r2SCAN gives Ca2C3 (space group I-43d) a shear modulus of 40 GPa and a Young's modulus of 100 GPa.
strained cells' levels (r2SCAN, without spin-orbit coupling) predicts that ordered ZnSb0.5As0.5 (space group Pca2_1) (temperature: 600, bands: hse06, carriers: holes, doping: 19) has a holes' deformation potential of 1.9 eV.
r2SCAN predicts that LiPdTe2 (space group R-3m) has a net moment of 0.0 μB/atom.
r2SCAN gives ScZrNi4B4C2 (space group P4/mmm) a density of 6.04 g/cm³, an energy above competing phases of 54 meV/atom, a cohesive energy of 6.21 eV/atom and a states at Fermi level of 0.62 per eV per atom.
r2SCAN gives Bi2SnTe4 (space group R-3m) an electronic permittivity of 30.59.
r2SCAN+rVV10 gives Sb4O4BrF3 (space group Pm) a shear modulus of 15 GPa and a Young's modulus of 38 GPa.
HSE06 with spin-orbit coupling where it matters, at 300 K predicts that WMoS4 (space group P-6m2) has a density-of-states mass of the holes in HSE06 of 0.67 mₑ.
r2SCAN predicts that VS2 (space group I-4m2) has a largest atomic moment of 1.04 μB, a magnetisation of 0.21 T and a lead of parallel spins over the best other order of 25 meV per magnetic atom.
r2SCAN+U predicts that Rb3CuO2 (space group P41212) has a bulk modulus of 25 GPa.
HSE06, on the structure from r2SCAN+U gives MgNiO2 (space group R-3m) an electronic permittivity of 3.77.
Meep, on r2SCAN with the gap of HSE06 gives Ag3SnGe3SiP6 (space group Fmm2) (gap: HSE06, wavelength: 365, period: 100, width: 27, height: 150) a wire-grid extinction ratio at 365 nm of 58.3 dB and a wire-grid transmittance at 365 nm of 65 %.
QSGW with the vertex predicts that GeSiB5 (space group C2) has a band gap by QSGW with the vertex of 2.23 eV and a least direct gap by QSGW with the vertex of 2.89 eV.
AMSET without the carriers' screening of phonons (r2SCAN's bands fitted to HSE06's, with spin-orbit coupling) gives double perovskite Ba2ZnMoO6 (temperature: 900, bands: hse06, carriers: electrons, doping: 19) a mobility of electrons at 900 K by AMSET of 1 cm²/(V s), a mobility of electrons at 900 K by AMSET along the second-best axis of 1 cm²/(V s), a share of polar phonons in the pure crystal's scattering of electrons at 900 K of 100 %, a rate at which polar phonons scatter electrons in the pure crystal at 900 K of 943.6 per ps, a mobility with 10¹⁹ electrons per cm³ at 900 K by AMSET of 1 cm²/(V s) and a conductivity with 10¹⁹ electrons per cm³ at 900 K by AMSET of 1 S/cm.
r2SCAN gives NbRu (space group P4/mmm) a largest atomic moment of 0.37 μB, a magnetisation of 0.15 T, a size of the spin polarisation at Fermi level of 34 % and a lead of parallel spins over the best other order of 6 meV per magnetic atom.
As measured, InAs (cubic, F-43m) has a band gap of 0.36 eV (300 K). r2SCAN+rVV10 predicts that InAs (space group P4_2/mnm) has a calculated least direct gap of 0.26 eV.
r2SCAN+rVV10 gives the (0 3 1) surface plane of Ir3Ge2Te (space group Pnma) a surface energy of 1.4 J/m2.
r2SCAN+rVV10 predicts that Cu6Mn13Ga5Te24 (space group C222) has a volume of 29 Å³/atom.
As measured, PbWO4 (tetragonal, I41/a) has a density of 8.28 g/cm³. r2SCAN gives PbWO4 (space group I4_1/amd) a density of 7.26 g/cm³, an energy above competing phases of 53 meV/atom and a cohesive energy of 5.72 eV/atom.
r2SCAN predicts that the (01-14) surface of Li2Ti3Pd2AuIn3 (space group P3m1) (remark: may be polar) has a surface energy of 1.5 J/m2.
r2SCAN gives zircon-type YAsO4 (space group I4_1/amd) (temperature: 300) a lattice thermal conductivity in its best direction at 300 K by the Boltzmann equation in r2SCAN of 17.84 W/(m K), a mean lattice thermal conductivity with one isotope of each element at 300 K by the Boltzmann equation in r2SCAN of 13.33 W/(m K), a share of the heat-carrying phonons' scattering that is by four-phonon collisions at 300 K by the Boltzmann equation in r2SCAN of 6.1 %, a free path beyond which half of the heat is carried at 300 K by the Boltzmann equation in r2SCAN of 36.6 nm, a lattice thermal conductivity along a at 300 K by the Boltzmann equation in r2SCAN of 11.05 W/(m K) and a lattice thermal conductivity along b at 300 K by the Boltzmann equation in r2SCAN of 11.05 W/(m K).
rev-vdW-DF2 predicts that Na8Pd4TeS7 (space group Cm) has a volume of 21 Å³/atom.
HSE06 predicts that In5Ta5O4(CN2)F20 (space group P4mm) has a volume of 21 Å³/atom.
r2SCAN+rVV10 gives AcCoC2 (space group P4_1) (temperature: 300) a lattice thermal conductivity along c at 300 K by the Boltzmann equation in r2SCAN of 9.43 W/(m K).
Boltzmann equation in r2SCAN+U predicts that Mg4NiO5 (space group C2/m) (temperature: 300) has a mean width of the phonons, as a share of their frequency, at 300 K by the Boltzmann equation in r2SCAN+U of 0.85 % and a share of the lattice thermal conductivity that is tunnelling between modes at 300 K by the Boltzmann equation in r2SCAN+U of 2.44 %.